First-principles data

bare α-Al2O3(0001), surface Al atom (bonded to 3 O, and to N of the adsorbate; 0.3 Å above the adsorbate-free surface's top heavy atom) beside intact adsorbed SiH2(NEt2)2, coverage 0.73 per nm² by r²SCAN+rVV10 (remark: partly dissociated, with a bond stretched by over 18%) -> shortest Al–O bond 1.73 Å, largest bond length d(Al–O) 1.74 Å, r(Al_surf–N_ads) 1.90 Å